DFT results

Task: estimate the r²SCAN+rVV10 result for Cr3Te6Tl2 (#12).
Answer: formation energy -0.4 eV/atom

Q: What does hybrid DFT (HSE06) give for Y2CuSe (R-3m)?
A: The calculated band gap is 0.0 eV.

Task: estimate the r²SCAN+U result for Co10Ge3O16 (#166).
Answer: bulk modulus 182 GPa

Task: estimate the r²SCAN+U result for O4Ti2V (#20).
Answer: shear modulus 52 GPa and Young's modulus 141 GPa